According to r²SCAN+rVV10, AlInNbTe$_{5}$ in P2$_{1}$, #4 has a formation enthalpy of -0.48 eV atom⁻¹.
According to r²SCAN+rVV10, TiTa2O7 in Imma has a formation enthalpy of -3.19 eV atom⁻¹.
According to DFT-HSE06, Cu3Pt2AlIr6S16 in I-42m has a formation enthalpy of -0.61 eV atom⁻¹.
According to r²SCAN+rVV10, FMoS$_{4}$V in P$\bar{1}$, #2 has a formation enthalpy of -1.26 eV atom⁻¹.
According to DFT-r2SCAN, O$_{6}$RuY$_{2}$Zn in P2$_{1}$/c, #14 has a formation enthalpy of -2.61 eV atom⁻¹.
According to DFT-r2SCAN, CrN$_{3}$Sc$_{2}$ in P$\bar{3}$m1, #164 has a formation enthalpy of -1.76 eV atom⁻¹.
According to DFT-PBEsol, Ba3Nb2Mo2O12 in I-42d has a formation enthalpy of -2.71 eV atom⁻¹.
According to DFT-r2SCAN, F$_{4}$Rh$_{3}$ in R3, #146 has a formation enthalpy of -1.29 eV atom⁻¹.
At the DFT-r2SCAN level, B$_{4}$ReTa in P$\bar{6}$m2, #187 shows a formation enthalpy of -0.42 eV atom⁻¹.
At the r²SCAN+rVV10 level, In$_{2}$NiTe$_{4}$ in P$\bar{3}$m1, #164 shows a formation enthalpy of -0.31 eV atom⁻¹.
According to DFT-r2SCAN, MnOsZr in Imma, #74 has a formation enthalpy of -0.41 eV atom⁻¹.
At the DFT-r2SCAN level, Zn10W3O16 in P3 (no spin) shows a formation enthalpy of -1.59 eV atom⁻¹.
According to DFT-r2SCAN, ScNiGa in Pnma has a formation enthalpy of -0.68 eV atom⁻¹.
According to r²SCAN+rVV10, Au$_{2}$SbV in I4/mmm, #139 has a formation enthalpy of 0.06 eV atom⁻¹.
At the r²SCAN+rVV10 level, IrSbScTe$_{5}$ in P2$_{1}$/m, #11 shows a formation enthalpy of -0.57 eV atom⁻¹.
At the r²SCAN+rVV10 level, FeGeScSe$_{5}$ in P$\bar{1}$, #2 shows a formation enthalpy of -0.79 eV atom⁻¹.